Calculated properties

DFT-r2SCAN gives Cr$_2$MnSb$_3$ [P$\bar{3}$m1] (+1% biaxial strain parallel to (0001), zero out-of-plane strain) a magnetic moment of 1.58 μB/atom. PBE+D3(BJ) gives MoNbSe$_4$ [P$\bar{6}$m2] (pressure: 8 GPa) a density of states within about 0.2 eV of the Fermi level of 0.429 states/eV per atom. PET-MAD-S 1.6 (machine-learned potential) gives a nanosheet of zirconium(IV) sulfide (remark: without LO-TO splitting) a highest zone-center phonon of 337 cm-1. DFT-PBEsol predicts that BST50 [P4/mmm] has a volume of 12.2 Å³/atom. DFT-r2SCAN predicts that MnNaO$_8$S$_2$ [P321] has a magnetic moment of 0.33 μB/atom. WC+SOC gives bcc Fe [Im-3m] a magnetic moment of 2.16 μB/atom. When it is measured, the saturation moment per atom is 2.218 μB (0 K). revPBE predicts that germanium-III (remark: doubtful: it includes the strain energy of another functional's geometry) has an energy relative to the lonsdaleite structure of 131.6 meV/atom. PBE+D3 predicts that chalcopyrite LiGaTe2 [I-42d] has an elastic Debye temperature of 197.6 K. HSEsol predicts that Hf$_2$O$_8$TiZr [Cmmm] (+1.2% equibiaxial strain in (010)) has a calculated band gap of 4.15 eV. PET-OMat-S+D3(BJ) (machine-learned potential) gives ClINi [R3m] (pressure: 4 GPa) (remark: without LO-TO splitting) a highest zone-center phonon of 249 cm-1. WC predicts that Eu$_3$FeO [Pm$\bar{3}$m] has a largest spin moment on one atom of 7.294 μB. PET-OMat-S (machine-learned potential) predicts that Co$_2$RuSi [Fm$\bar{3}$m] (at the lattice parameters of Co$_2$MnSi) (remark: without LO-TO splitting) has a highest zone-center phonon of 296 cm-1. PET-OMAD-S+D3(BJ) (machine-learned potential) predicts that InGa7Se7S [P3m1] has a lowest optical phonon at the zone centre (negative if imaginary) of 14.73 cm⁻¹. DFT-PBE predicts that Al$_7$Fe$_2$Sr$_3$ [R$\bar{3}$m] has a lattice constant a of 5.746 Å and a lattice constant c of 26.21 Å. r2SCAN+rVV10 gives Co$_2$PdPt [P4mm] (-3.6% equibiaxial strain in (110)) a magnetic moment of 1.22 μB/atom. DFT-PBE gives AlB$_4$Zr [Pmmm] (+2% equibiaxial strain in (001)) a lattice constant a of 3.174 Å, a lattice constant b of 3.492 Å, a lattice constant c of 5.278 Å, a density of 4.582 g/cm³, a mean distance to the nearest neighbour of 2.000 Å and a shortest distance from Zr to its first shell of neighbours of 2.494 Å.